NiV(BO₃)₂ in P1̄ by r2SCAN+U => u_rms(Ni) along a at 298 K 0.061 angstrom, rms vibrational amplitude of Ni in the b direction at 298 K 0.063 angstrom, r.m.s. amplitude of thermal vibration of Ni along the c-axis at T = 298 K 0.065 angstrom, u_rms(V) along a at 298 K 0.055 angstrom, rms vibrational amplitude of V in the b direction at 298 K 0.057 angstrom, r.m.s. amplitude of thermal vibration of V along the c-axis at T = 298 K 0.058 angstrom
Ba₂SrB₆O₁₂ in R3̄c by r²SCAN => r.m.s. amplitude of thermal vibration of Ba along the c-axis at T = 298 K 0.126 angstrom, rms thermal displacement of Ba atoms normal to the c axis at 298 K 0.094 angstrom, r.m.s. amplitude of thermal vibration of Sr along the c-axis at T = 298 K 0.112 angstrom, rms thermal displacement of Sr atoms normal to the c axis at 298 K 0.096 angstrom, r.m.s. amplitude of thermal vibration of B along the c-axis at T = 298 K 0.135 angstrom, rms thermal displacement of B atoms normal to the c axis at 298 K 0.090 angstrom
Ca₃GeO₄Cl₂ in Pnma by r²SCAN => u_rms(Ca) along a at 298 K 0.111 angstrom, rms vibrational amplitude of Ca in the b direction at 298 K 0.096 angstrom, r.m.s. amplitude of thermal vibration of Ca along the c-axis at T = 298 K 0.093 angstrom, u_rms(Ge) along a at 298 K 0.082 angstrom, rms vibrational amplitude of Ge in the b direction at 298 K 0.076 angstrom, r.m.s. amplitude of thermal vibration of Ge along the c-axis at T = 298 K 0.072 angstrom
Mg₁₄NiMnO₁₆ in Pmmm by r2SCAN+U => u_rms(Mg) along a at 298 K 0.064 angstrom, rms vibrational amplitude of Mg in the b direction at 298 K 0.064 angstrom, r.m.s. amplitude of thermal vibration of Mg along the c-axis at T = 298 K 0.063 angstrom, u_rms(Ni) along a at 298 K 0.058 angstrom, rms vibrational amplitude of Ni in the b direction at 298 K 0.055 angstrom, r.m.s. amplitude of thermal vibration of Ni along the c-axis at T = 298 K 0.061 angstrom